epsilon-tantalum(III) nitride (space group No. 189)
functional: DFT-PBEsol
electronic DOS in a window of about ±0.4 eV centered on the Fermi energy: 0.109 states/eV per atom

TaMoSe4 (space group No. 8), neutral vacant Mo site, supercell of 36 atoms
functional: rVV10
electronic DOS in a window of about ±0.4 eV centered on the Fermi energy: 0.470 states/eV per atom